DFT results

Sc$_{10}$Bi$_3$Te$_3$ in P$\bar{6}$2m, hexagonal was studied in r2SCAN, where its bulk modulus K equals 72 GPa. Within r²SCAN+rVV10, Ga2TeSe2 in I41md is found to have a bulk modulus K of 28 GPa. Within r2SCAN, ZrPt6Zn5 in Cmmm is found to have a bulk modulus K of 194 GPa. Within r²SCAN+rVV10, (AsCl$_4$)(AsF$_6$) in P4/n, tetragonal is found to have a bulk modulus K of 16 GPa.